NiRu2Al3 (space group P-3m1) | MACE-MPA-0 (machine-learned potential) | mixing enthalpy with respect to Pm-3m RuAl and Pm-3m NiAl: -29.03 meV per atom